Computed values

Task: estimate the PBEsol on HSE06 geometries result for Ga_Si-B_C in 4H-silicon carbide (P6_3mc) (4H polytype, charge -1, spin 1/2, on the hexagonal site of Si and the quasi-cubic site of C, about Cs symmetry, nucleus: Si with 3 C at 1.89 to 1.90 Å and 1 B at 1.91 Å, 1.91 Å from the atom with the most spin) (remark: the isotropic part lacks core polarization).
Answer: ²⁹Si a_iso 15.3 MHz and ²⁹Si anisotropic HFCC A_aniso (A∥ = A_iso + 2A_aniso) 0.28 MHz

Q: What does DD-PBE0 on HSE06 geometries give for H_i-S_Si in c-silicon (charge 0, spin 1/2, about C3v symmetry, nucleus: Si with 4 Si at 2.35 to 2.36 Å, 5.88 Å from the atom with the most spin, mean of 3 alike) (remark: the cell is far too small for this state; the isotropic part lacks core polarization)?
A: The ²⁹Si a_iso is -18.2 MHz and the ²⁹Si anisotropic HFCC A_aniso (A∥ = A_iso + 2A_aniso) is -0.34 MHz.